formula, symmetry, case, functional, remark, result
titanium disilicide (TiSi₂), "Cmcm, no. 63", "freestanding 4.28 nm (010) film, 31 atomic planes, Si termination top and bottom, bulk-truncated d12(Si–Ti) = 1.99 Å, 300 K, I ∥ [100]", RPBE on rescaled r2SCAN geometries, not checked against measurements, "ballistic Landauer conductance per width 20.5 G₀/nm; ballistic conductance per unit cross-sectional area 0.367 ×10¹⁵ S/m²; area-normalized ballistic conductance relative to bulk 1.03; bulk-normalized conductivity (CRTA, same τ as bulk) 0.944"
zirconium trialuminide (Al₃Zr), "I4/mmm, no. 139", "freestanding 1.94 nm (001) film, 13-atomic-layer D023 slab, both terminations Al, each cut 2.14 Å above the adjacent Al/Zr layer below it, 300 K, in-plane current along [110]", DFT (r2SCAN), not checked against measurements, "ballistic Landauer conductance per width 12.8 G₀/nm; ballistic conductance per unit cross-sectional area 0.513 ×10¹⁵ S/m²; area-normalized ballistic conductance relative to bulk 1.19; bulk-normalized conductivity (CRTA, same τ as bulk) 1.03"
tantalum nitride (TaN), "Fm3̄m, no. 225", "freestanding 0.22 nm (100) film, 1 monolayer, 300 K, transport along [011]", DFT (r2SCAN), "not checked against measurements; magnetic here, unlike the bulk, perhaps spuriously", ballistic-limit G/W (chemical potential shift Δμ = -0.2 eV) 3.85 G₀/nm; ballistic-limit G/W (chemical potential shift Δμ = -0.1 eV) 4.25 G₀/nm; ballistic-limit G/W (chemical potential shift Δμ = +0.1 eV) 4.89 G₀/nm; ballistic-limit G/W (chemical potential shift Δμ = +0.2 eV) 5.18 G₀/nm
molybdenum disilicide (MoSi₂), "I4/mmm, no. 139", "freestanding 2.94 nm (110) film, thickness: 13 atomic layers, top-side adsorbate: ordered N at 5.6 atoms/nm², temperature: 300 K, transport direction: [11̄0]", RPBE on rescaled r2SCAN geometries, not checked against measurements, ballistic-limit G/W (chemical potential shift Δμ = -0.2 eV) 5.70 G₀/nm; ballistic-limit G/W (chemical potential shift Δμ = -0.1 eV) 4.64 G₀/nm; ballistic-limit G/W (chemical potential shift Δμ = +0.1 eV) 7.83 G₀/nm; ballistic-limit G/W (chemical potential shift Δμ = +0.2 eV) 7.95 G₀/nm
niobium phosphide (NbP), "I4₁md, no. 109", "freestanding 1.09 nm (112) film, thickness: 10 atomic layers, non-equivalent faces, top termination: Nb, top-side adsorbate: Cl (ordered, 3.4 atoms/nm²), T = 300 K, J ∥ [11̄0]", PBEsol on rescaled r2SCAN geometries, not checked against measurements; functionals differ widely on its moments, "ballistic Landauer conductance per width 2.98 G₀/nm; ballistic conductance per unit cross-sectional area 0.213 ×10¹⁵ S/m²; area-normalized ballistic conductance relative to bulk 2.96; bulk-normalized conductivity (CRTA, same τ as bulk) 1.14; ballistic conductance normalized to the clean-film value in the same crystallographic direction 0.808"
platinum silicide (PtSi), "Pnma, no. 62", "freestanding 1.68 nm (100) film, 24 atomic planes, Si termination top and bottom, bulk-truncated d12(Si–Pt) = 0.96 Å, 300 K, I ∥ [001]", PBEsol on rescaled r2SCAN geometries, not checked against measurements, ballistic-limit G/W (chemical potential shift Δμ = -0.2 eV) 8.01 G₀/nm; ballistic-limit G/W (chemical potential shift Δμ = -0.1 eV) 8.31 G₀/nm; ballistic-limit G/W (chemical potential shift Δμ = +0.1 eV) 7.78 G₀/nm; ballistic-limit G/W (chemical potential shift Δμ = +0.2 eV) 7.83 G₀/nm
molybdenum phosphide (MoP), "P6̄m2, no. 187", "freestanding 0.65 nm (112̄0) film, thickness: 4 atomic layers, top-side adsorbate: ordered Cl at 5.6 atoms/nm², temperature: 300 K, transport direction: [11̄00]", RPBE on rescaled r2SCAN geometries, not checked against measurements; functionals differ widely on its moments; the adsorbed atoms are so close that they probably repel and overlap, ballistic-limit G/W (chemical potential shift Δμ = -0.2 eV) 2.02 G₀/nm; ballistic-limit G/W (chemical potential shift Δμ = -0.1 eV) 2.71 G₀/nm; ballistic-limit G/W (chemical potential shift Δμ = +0.1 eV) 2.97 G₀/nm; ballistic-limit G/W (chemical potential shift Δμ = +0.2 eV) 4.14 G₀/nm
Ni2Al3, P-3m1, "free-standing 2.84 nm thick (10-10) film, 25 atomic layers, both faces Al-terminated, 300 K, current along [1-210]", DFT (r2SCAN), not checked against measurements, "ballistic Landauer conductance per width 19.0 G₀/nm; ballistic conductance per unit cross-sectional area 0.519 ×10¹⁵ S/m²; area-normalized ballistic conductance relative to bulk 0.912; bulk-normalized conductivity (CRTA, same τ as bulk) 0.773"
Re, P63/mmc, "free-standing 4.02 nm thick (0001) film, 18 atomic layers, 300 K, current along [1-100]", PBEsol + non-self-consistent spin-orbit coupling on rescaled r2SCAN geometries, not checked against measurements; a lower magnetic state may have been missed, ballistic-limit G/W (chemical potential shift Δμ = -0.2 eV) 58.9 G₀/nm; ballistic-limit G/W (chemical potential shift Δμ = -0.1 eV) 53.2 G₀/nm; ballistic-limit G/W (chemical potential shift Δμ = +0.1 eV) 47.1 G₀/nm; ballistic-limit G/W (chemical potential shift Δμ = +0.2 eV) 47.1 G₀/nm
tantalum carbide (TaC), "Fm3̄m, no. 225", "freestanding 1.74 nm (110) film, 11-atomic-layer film with current flowing along [001] at 300 K", PBEsol + non-self-consistent spin-orbit coupling on rescaled r2SCAN geometries, not checked against measurements, ballistic-limit G/W (chemical potential shift Δμ = -0.2 eV) 17.2 G₀/nm; ballistic-limit G/W (chemical potential shift Δμ = -0.1 eV) 17.6 G₀/nm; ballistic-limit G/W (chemical potential shift Δμ = +0.1 eV) 18.0 G₀/nm; ballistic-limit G/W (chemical potential shift Δμ = +0.2 eV) 18.9 G₀/nm
Ta2N, P-3m1, "free-standing 0.7 nm thick (01-11) film, 9 atomic layers, both faces Ta-terminated and cut 0.18 Å above the next N layer, 300 K, current along [11-2-3]", DFT (r2SCAN), not checked against measurements, "ballistic Landauer conductance per width 4.57 G₀/nm; ballistic conductance per unit cross-sectional area 0.505 ×10¹⁵ S/m²; area-normalized ballistic conductance relative to bulk 0.582; bulk-normalized conductivity (CRTA, same τ as bulk) 0.368"
Pd2Al3, P-3m1, "free-standing 3.1 nm thick (0001) film, 30 atomic layers, both faces Al-terminated and cut 1.02 Å above the next Pd layer, 300 K, current along [11-20]", PBEsol on rescaled r2SCAN geometries, not checked against measurements, ballistic-limit G/W (chemical potential shift Δμ = -0.2 eV) 22.5 G₀/nm; ballistic-limit G/W (chemical potential shift Δμ = -0.1 eV) 22.8 G₀/nm; ballistic-limit G/W (chemical potential shift Δμ = +0.1 eV) 20.2 G₀/nm; ballistic-limit G/W (chemical potential shift Δμ = +0.2 eV) 20.5 G₀/nm
tantalum phosphide (TaP), "I4₁md, no. 109", "freestanding 1.14 nm (001) film, asymmetric slab of 8 atomic layers, ordered N adlayer (9 atoms/nm²) on the Ta-terminated top surface, 300 K, transport along the lower-conductivity in-plane <100> direction", DFT (r2SCAN), not checked against measurements, "ballistic Landauer conductance per width 4.91 G₀/nm; ballistic conductance per unit cross-sectional area 0.334 ×10¹⁵ S/m²; area-normalized ballistic conductance relative to bulk 6.53; bulk-normalized conductivity (CRTA, same τ as bulk) 4.55"
Al3Hf, I4/mmm, "free-standing 0.66 nm thick (001) film, D022 structure, 3 atomic layers, both faces Al-terminated, 300 K, current along [110]", PBEsol on rescaled r2SCAN geometries, not checked against measurements, ballistic-limit G/W (chemical potential shift Δμ = -0.2 eV) 3.83 G₀/nm; ballistic-limit G/W (chemical potential shift Δμ = -0.1 eV) 3.86 G₀/nm; ballistic-limit G/W (chemical potential shift Δμ = +0.1 eV) 6.01 G₀/nm; ballistic-limit G/W (chemical potential shift Δμ = +0.2 eV) 6.31 G₀/nm